Calculated properties

* VMo3S8 (space group Pmm2): PBE+D3(BJ) mean density of states in a window of roughly ±0.4 eV centred on E_F 0.243 states/eV per atom
* ordered Ta0.5Nb0.5WS4, nanosheet: r²SCAN mean density of states in a window of roughly ±0.4 eV centred on E_F 0.388 states/eV per atom
* NbS2 (space group P6_3/mmc): r2SCAN+rVV10 (remark: doubtful) mean density of states in a window of roughly ±0.4 eV centred on E_F 0.660 states/eV per atom
* fcc Fe (space group Fm-3m): SCAN mean density of states in a window of roughly ±0.4 eV centred on E_F 0.860 states/eV per atom, DOS spin polarization near E_F -68.54 %, maximum site-projected spin moment 2.628 μB [experimental value: ordered moment = 0.7 μB (fcc, for Fe, metastable fcc phase)]
* NbMoAl10 (space group R-3), neutral Mo-on-Nb antisite, 48-atom cell: r²SCAN mean density of states in a window of roughly ±0.4 eV centred on E_F 0.202 states/eV per atom
* Ni5Pt2Fe (space group P4/mmm), Pd_Ni center (next to 8 Ni and 4 Pt), 5% Pd doping: PBEsol mean density of states in a window of roughly ±0.4 eV centred on E_F 1.245 states/eV per atom, DOS spin polarization near E_F -39.97 %, net spin magnetic moment per cell 26.54 μB, maximum site-projected spin moment 2.920 μB
* Sn2Pb3Ge5 (space group R3m), Bi substituting for Sn (site 1 of 2), 12.5% Bi: PBEsol mean density of states in a window of roughly ±0.4 eV centred on E_F 0.161 states/eV per atom
* chi-Co3W, Pd_Co center, site fraction 1/18: PBEsol mean density of states in a window of roughly ±0.4 eV centred on E_F 0.824 states/eV per atom, DOS spin polarization near E_F -6.59 %, net spin magnetic moment per cell 4.404 μB, maximum site-projected spin moment 0.343 μB
* Ti2CSn MAX phase (space group P6_3/mmc): LAK mean density of states in a window of roughly ±0.4 eV centred on E_F 0.421 states/eV per atom
* ordered Sn0.5Ge0.25Si0.25 (space group P3m1): PBE mean density of states in a window of roughly ±0.4 eV centred on E_F 0.261 states/eV per atom
* Hf3Ti3C2N4 (space group Cm), Pb substituting for Ti (next to 1 C and 5 N), 1 in 9: r²SCAN mean density of states in a window of roughly ±0.4 eV centred on E_F 0.265 states/eV per atom
* Al4Cu2CoIr (space group Cmm2), V_Al⁰ center (site 3 of 3), 32 atoms per supercell: PBE mean density of states in a window of roughly ±0.4 eV centred on E_F 0.268 states/eV per atom
* D019 Ni3Zr (space group P6_3/mmc), Hf_Zr center, 25% Hf doping: r2SCAN+SOC mean density of states in a window of roughly ±0.4 eV centred on E_F 0.331 states/eV per atom
* NiAs-type NiTe, Co_Ni center, 1-in-16 doping, with +0.5% equibiaxial strain parallel to (0001): rev-vdW-DF2 mean density of states in a window of roughly ±0.4 eV centred on E_F 0.637 states/eV per atom
* C15 Al2Y: revTPSS mean density of states in a window of roughly ±0.4 eV centred on E_F 0.514 states/eV per atom
* ordered Hf0.75Zr0.25C (space group Pmmm): PBEsol mean density of states in a window of roughly ±0.4 eV centred on E_F 0.147 states/eV per atom